DFT results

Calculations on the (010) face of Ta$_3$WMo (C2/m, #12) (t$_{film}$ = 9.1 Å) with vdW-DF2 (remark: doubtful: it includes the strain energy of another functional's geometry) yield a surface energy of 2.22 J/m2. With PET-OMat-S (machine-learned potential), we obtain for the (110) surface of CrRuIrGa (F-43m) (4.2 Å film) (remark: not the ground state) a surface energy of 2.05 J/m2.